Simulation summary

We ran rev-vdW-DF2 on the band of the bend of CH bonded to two C (the 5th highest in wavenumber of 9 such; 2 modes per cell) at the reacting site after the step O-H* + SiPh(OMe)3 → O-SiPh(OMe)2* + MeOH on hydroxylated α-Al2O3(0001) surface with 15.3 bridging OH groups per nm² (1.4 nm² cell) (remark: such values missed their lab check in r2SCAN+rVV10; the product may have lower forms) and found that its harmonic wavenumber (intensity-weighted mean) is 968 cm-1.

We ran PBE0-D3(BJ)//ωB97X-D3(BJ) on the gas-phase conversion of Nb(CH3O)5 to Nb(CH3O)4Cl via protonolysis by HCl with release of CH3OH (remark: the same calculation in ωB97M-V missed its lab check on transition metals' reaction enthalpies) and found that its reaction enthalpy at 298 K is -40.6 kJ/mol.

When a Sb atom (in HIOSb; bonded to O and I, and to O of the surface) of the adsorbed product of the step O-SbI2* + H2O → O-SbI(OH)* + HI (earlier: SbI3 binds at O-H and loses I as HI) on SiO2(101) (α-cristobalite, single SiOH: 4.9 nm⁻²) (coverage 0.61 per nm²) is calculated with r2SCAN on r2SCAN+rVV10 geometries (remark: the product may have lower forms; less sure, as electrons probably drifted into a level that the hole pulls down), the Bader charge of Sb (with the core hole, counting its charge) is 1.96 e and the adsorbate's gain of Bader electrons with the core hole (which overstates the charge transfer) is 0.23.

We ran DD-RSH-CAM on an argon interstitial defect (Ar_i) in hexagonal molybdenum disilicide (remark: this charge state isn't settled) and found that its distance from the Ar atom to its nearest neighbour, Mo (charge +2) is 2.21 Å, its distance from the Ar atom to its nearest neighbour, Si (charge 0) is 2.25 Å and its distance from the Ar atom to its nearest neighbour, Si (charge -2) is 2.32 Å.